Task: estimate the HSE06 result for Cu2CdBS3Br in Pmn21.
Answer: heat of formation -0.51 eV per atom

Task: estimate the r2SCAN result for rhombohedral Cu₃Co₃S₈ in R3̄m, no. 166.
Answer: mass density 4.82 g cm⁻³, energy above the convex hull of competing phases 35 meV/atom, cohesion energy 3.95 eV per atom and DOS(E_F) 0.51 per eV per atom

Task: estimate the r2SCAN result for rhombohedral CaZnO₂ in R3̄m, no. 166.
Answer: mass density 4.94 g cm⁻³ and cohesion energy 4.63 eV per atom

Q: What does Boltzmann transport at a constant relaxation time (r²SCAN's bands fitted to HSE06's, with spin-orbit coupling) give for rhombohedral NiHf₃S₆ in R3̄, no. 148?
A: The p-type power factor maximised over carrier concentration at 300 K for a 10 fs scattering time is 20.1 μW/(cm K²), the maximum p-type power factor along the best axis at 300 K (τ = 10 fs) is 29.4 μW/(cm K²), the intrinsic (undoped) thermoelectric power at 300 K is -2 uV/K, the electron m*_cond at n = 10²⁰ cm⁻³ and 300 K is 0.32 mₑ, the CRTA Seebeck coefficient α at an n-type carrier density of 10²⁰ cm⁻³ and 300 K is -67 uV/K and the conductivity effective mass at a hole concentration of 10²⁰ cm⁻³ and 300 K is 0.56 mₑ.

Q: What does HSE06 give for tetragonal TlAlF₄ in P4/mmm, no. 123?
A: The N_v*K* for holes (HSE06) is 4.9, the HSE06 hole effective mass along the lightest direction is 1.05 mₑ, the m_h* in the heaviest direction (HSE06) is 17.05 mₑ, the min[E_VB1(k) − E_VB2(k)] for the top two valence bands near the VBM (HSE06) is 1.93 eV, the assured hole complexity factor calculated with the HSE06 hybrid functional is 4.9 and the assured HSE06 hole DOS effective mass is 4.41 mₑ.

Task: estimate the AMSET without the carriers' screening of phonons (r²SCAN's bands fitted to HSE06's, with spin-orbit coupling) result for rhombohedral ordered In₀.₅Al₀.₅Sb in R3m, no. 160 (temperature: 600, bands: hse06, carriers: holes, doping: 19).
Answer: μ_h (AMSET, 600 K) 190 cm²/(V s), hole drift mobility along the second-best axis at T = 600 K from AMSET 250 cm²/(V s), ratio of POP to total scattering rate for holes in the pristine crystal at T = 600 K 84 %, polar optical phonon scattering rate of holes in the pure crystal at 600 K 23.9 per ps, hole drift mobility μ computed using AMSET at a carrier density of 10¹⁹ cm⁻³ and 600 K 107 cm²/(V s) and AMSET electrical conductivity at 600 K for a hole concentration of 10¹⁹ cm⁻³ 171 S/cm

Q: What does r2SCAN give for orthorhombic Rb₃Zn₄As₄Br in Amm2, no. 38?
A: The cell volume per atom is 28.8 Å³ per atom.

Task: estimate the r2SCAN result for rhombohedral Sc₃InTe₆ in R3, no. 146.
Answer: elastic shear modulus 21 GPa and Young's modulus (Y) 55 GPa

Q: What does r2SCAN give for rhombohedral CaYHf₂N₄ in R3̄m, no. 166?
A: The net magnetization is 0.00 μ_B/atom.

Q: What does r²SCAN+rVV10 give for a (010) slab of monoclinic RuAsSe in P2₁/c, no. 14?
A: The surface formation energy is 1.45 J m⁻².

Task: estimate the r2SCAN result for orthorhombic Ba₂Au₃Zn in Fmmm, no. 69.
Answer: cell volume per atom 28.2 Å³ per atom

Q: What does r2SCAN give for tetragonal La₄NdRu₄As₂P₂O₆ in I4/mmm, no. 139 (spin-orbit: if heavy)?
A: The electron-phonon resistivity at 300 K along the direction of highest conductivity is 21.95 μΩ·cm, the ρ_max/ρ_min over crystal directions is 1081.5, the r2SCAN Ziman electron-phonon resistivity at 77 K, SOC-corrected where applicable is 4.14 μΩ·cm, the phonon-limited TCR at 300 K (r2SCAN, including any SOC correction) is 0.387 % per K, the Drude relaxation time at 300 K (r2SCAN, with any spin-orbit correction) is 22.1 fs and the Drude plasma energy at the r2SCAN level, with any correction for the spin-orbit interaction is 2.59 eV.

Task: estimate the r2SCAN result for hexagonal Zr₂NbCdB₄ in P6̄m2, no. 187 (spin-orbit: if heavy).
Answer: line resistivity at 8 nm linewidth and 300 K (square cross-section, r2SCAN with any spin-orbit coupling correction) 21.3 μΩ·cm

Task: estimate the HSE06 result for orthorhombic BaZn(O₂)₂ in F222, no. 22.
Answer: calculated band-gap energy 3.98 eV

Q: What does r²SCAN+D4 give for anorpiment (As2S3) in P-1?
A: The frequency of the lowest Γ-point optical mode is 12 cm-1, the highest zone-centre phonon wavenumber with the longitudinal-optical (LO) correction is 392 cm-1 and the out-of-plane static dielectric constant is 5.47.

Task: estimate the r²SCAN+rVV10 result for AgBiHg2Ti4O12 in Immm.
Answer: heat of formation -2.26 eV per atom

Task: estimate the r2SCAN result for WMn2 in P63/mmc.
Answer: calculated band-gap energy 0.00 eV

Q: What does r2SCAN give for Zr3TaNi2 in Fd-3m?
A: The elastic shear modulus is 44 GPa and the Young's modulus (Y) is 120 GPa.

Q: What does r²SCAN+U give for monoclinic CuMg₅O₆ in C2/m, no. 12?
A: The cell volume per atom is 9.4 Å³ per atom.

Task: estimate the Boltzmann equation in PET-MAD, on a structure that the potential relaxed and DFT didn't result for ZnBe2O3 in Imm2 (temperature: 300).
Answer: average lattice thermal conductivity at 300 K from the Boltzmann transport equation with a machine-learned potential 39.62 W/(m K), κ_L along the highest-κ_L direction (BTE, MLIP, 300 K) 52.66 W/(m K), lattice thermal conductivity along the least conductive direction at 300 K (BTE, machine-learned potential) 29.85 W/(m K), ratio of maximum to minimum directional lattice thermal conductivity at 300 K from the Boltzmann transport equation with a machine learning interatomic potential 1.76, mean lattice contribution to the thermal conductivity at 300 K with all elements monoisotopic (Boltzmann equation, machine-learnt potential) 41.89 W/(m K) and mean relative phonon linewidth at 300 K (BTE, machine-learning potential) 0.75 %

Q: What does r²SCAN+U give for the (111) surface of FeIn3O6 in Ia-3?
A: The surface formation energy is 0.97 J m⁻².

Q: What does HSE06 give for monoclinic BONH₂ in Cc, no. 9?
A: The calculated band-gap energy is 7.75 eV.

Task: estimate the r²SCAN's bands fitted to HSE06's (with spin-orbit coupling) result for half-Heusler TiNiSi (temperature: 300, bands: hse06, carriers: holes, doping: 19).
Answer: E_CBM − E_VBM of the bands used (HSE06+SOC) 1.03 eV

Task: estimate the r²SCAN+rVV10 result for tetragonal Ta₂Fe₄ZnSn in P4/mmm, no. 123.
Answer: cell volume per atom 14.0 Å³ per atom

Q: What does r²SCAN+U give for orthorhombic Cu₂PdO₃ in Cccm, no. 66?
A: The mass density is 6.88 g cm⁻³.

Q: What does r2SCAN give for WRu2 in Cmcm?
A: The elastic shear modulus is 146 GPa and the Young's modulus (Y) is 381 GPa.

Q: What does HSE06 give for Ba2Pd(PO4)2 in C2/m?
A: The calculated band-gap energy is 3.60 eV.

Q: What does Boltzmann equation in r²SCAN give for trigonal ordered Mg₀.₂Zn₀.₈O in P3m1, no. 156?
A: The r2SCAN Boltzmann-transport lattice thermal conductivity anisotropy (highest/lowest direction) at 300 K is 1.88, the worst-direction phonon thermal conductivity k_ph at 300 K (Boltzmann transport, r2SCAN) is 19.00 W/(m K), the mean relative phonon linewidth at 300 K (BTE, r2SCAN) is 0.82 % and the r2SCAN BTE lattice thermal conductivity at 300 K, averaged over x, y and z is 30.19 W/(m K).

Task: estimate the r2SCAN result for CuAu-ordered Ga₀.₅Al₀.₅As (temperature: 300).
Answer: phonon thermal conductivity κ_ph in the direction where it is highest, from the Boltzmann equation with r2SCAN at 300 K 45.70 W/(m K), r2SCAN-BTE orientationally averaged lattice thermal conductivity at 300 K in the isotopically pure limit 44.28 W/(m K), four-phonon scattering rate of heat-carrying phonons normalized to their total rate at 300 K (Boltzmann equation, r2SCAN functional) 10.3 %, κ-weighted median phonon MFP (r2SCAN, BTE, 300 K) 245.3 nm, κ_lat along the a axis at 300 K from the phonon Boltzmann equation in r2SCAN 45.70 W/(m K) and κ_L along b at 300 K (r2SCAN, phonon BTE) 45.70 W/(m K)
Measurements on Ga0.5Al0.5As (alloy, F-43m) find a thermal conductivity of 11 W/(m K) (alloy).

Q: What does r2SCAN give for a (130) slab of orthorhombic ZnMnO₂ in Pmn2₁, no. 31?
A: The surface formation energy is 1.11 J m⁻².

Task: estimate the LDA result for a (101̄2) slab of hexagonal BaPdCu in P6̄m2, no. 187.
Answer: surface formation energy 0.91 J m⁻²

Q: What does r2SCAN give for triclinic Ba₃GaN₃HF in P1̄, no. 2?
A: The cell volume per atom is 18.4 Å³ per atom.